Calculations on a Ge-on-Ga substitution paired with a N vacancy defect (Ge$_\text{Ga}$–v$_\text{N}$) in GaN (charge +1, spin 1/2, about C3v symmetry, nucleus: Ga with 4 N at 1.94 to 1.97 Å, 3.23 Å from the atom with the most spin, mean of 3 alike) with DD-PBE0 on HSE06 geometries yield a C$_Q$(⁶⁹Ga) of 11.4 MHz and an integrated spin magnetization in the atom's Voronoi volume of 0.008 electrons.
With DD-PBE0 on HSE06 geometries, we obtain for an In-on-Ga substitution paired with a Mg-on-Ga substitution (In$_\text{Ga}$–Mg$_\text{Ga}$) in monoclinic Ga$_2$O$_3$ (charge +1, spin 1, on the Ga site with 6 O at a mean 2.00 Å and the Ga site with 6 O at a mean 2.00 Å, about C1 symmetry, nucleus: Ga with 6 O at 1.92 to 2.12 Å, 2.12 Å from the atom with the most spin) a C$_Q$(⁶⁹Ga) of 22.6 MHz and an integrated spin magnetization in the atom's Voronoi volume of -0.006 electrons.